Computed values

HSE12s gives the (010) surface of CsZnAs in C2/m (10.4 Å film) a calculated smallest direct gap of 1.673 eV. DFT-PBEsol predicts that NaLiSeO4 in I-4, No. 82 (remark: without LO-TO splitting) has a highest Γ-point phonon frequency of 838 cm-1.